First-principles data

[PBEsol] CoFe2O4 [Fd-3m], -2% biaxial strain in the (001) plane: DOS within ~0.4 eV of EF = 0.803 states/eV per atom, spin polarization P close to the Fermi level = -90.81 %, largest single-site spin moment (m_max) = 2.136 μB, strain energy = 5.537 meV atom⁻¹, half-trace of the in-plane stress tensor (compression negative) = -4.636 GPa